First-principles data

formula	symmetry	system	functional	remark	result
GeS₂Se₂Si	P2₁	-	r²SCAN+D3(BJ)	-	energy relative to the composition-weighted average of SiSSe and GeSSe in their P21/c forms -0.260 meV atom⁻¹
BrHOZr	R3m	-	SevenNet-l3i5+D3(BJ) (machine-learned potential)	doubtful: it relaxed to a cell whose proportions differ from the given one's by over 8%	atomic volume 14.6 Å^3/atom
Li3NbO4	I4/mmm	(100) surface, 4.1 Å film	HISS+SOC	-	calculated Eg 5.95 eV
FGaS	Pnnm	freestanding sheet, number of layers: 1	r2SCAN	-	CBM effective mass 0.36 m_0